Computed values

diamond cubic Si (Fd-3m), Pt on Si's site, charge +1, spin 1/2, about C3v symmetry, nucleus: Si with 3 Si at 2.35 to 2.36 Å and 1 Pt at 2.37 Å, with the most spin by r²SCAN on HSE06 geometries (remark: the isotropic part lacks core polarization) => ²⁹Si isotropic hyperfine coupling constant -80.9 MHz, axial component b of the ²⁹Si hyperfine tensor (A∥ = a + 2b) -26.8 MHz
β-Si₃N₄, carbon incorporated on the nitrogen sublattice neighboring an interstitial hydrogen atom (C_N–Hᵢ), charge -1, spin 1/2, on the N site with 3 Si at a mean 1.74 Å, about Cs symmetry, nucleus: Si with 4 N at 1.71 to 1.73 Å, 3.11 Å from the atom with the most spin, mean of 2 alike by r²SCAN on HSE06 geometries (remark: this charge is never the stable one; the isotropic part lacks core polarization) => ²⁹Si isotropic hyperfine coupling constant -95.4 MHz, axial component b of the ²⁹Si hyperfine tensor (A∥ = a + 2b) -4.04 MHz
4H-SiC (P63mc), P on Si's site next to a vacancy of Si, 4H polytype, charge -1, spin 1, on the hexagonal site of Si and the quasi-cubic site of Si, about Cs symmetry, nucleus: Si with 4 C at 1.83 to 1.92 Å, 1.83 Å from the atom with the most spin, mean of 2 alike by hybrid DFT (HSE06) (remark: the isotropic part lacks core polarization) => ²⁹Si isotropic hyperfine coupling constant 12.3 MHz, axial component b of the ²⁹Si hyperfine tensor (A∥ = a + 2b) -0.78 MHz